Calculated properties

Pnma CoB(001)/P-3m1 ZrSe2(0001) interface by r2SCAN+rVV10 → shortest distance across 2.35 Å, interface dipole -0.35 eV